Simulation summary

compound & system & theory & remark & result \\
\hline
the B20 CoSi(001) / 7 atomic planes of Ti-terminated rock-salt TiN(111) / B20 CoSi(001) junction & listed from the bottom up, matched at 5:12:5 surface cells, strained by up to 2.4%, each crystal's close-packed rows turned from the last one's by 7° then 7° & r2SCAN & an idealized interface & net Bader charge per unit area of the lower CoSi -6.5 e/nm²; Bader charge transfer per unit area, TiN (positive when the TiN donates electrons) 12.9 e/nm²; net Bader charge per unit area of the upper CoSi -6.5 e/nm² \\
B20 CoSi(001) / 4 atomic planes of hcp Ru(0001) / B20 CoSi(001) junction & listed from the bottom up, matched at 5:15:5 surface cells, strained by up to 1.7%, each crystal's close-packed rows turned from the last one's by 3° then 3° & r2SCAN & an idealized interface & net Bader charge per unit area of the lower CoSi 1.6 e/nm²; Bader charge transfer per unit area, Ru (positive when the Ru donates electrons) -3.2 e/nm²; net Bader charge per unit area of the upper CoSi 1.6 e/nm² \\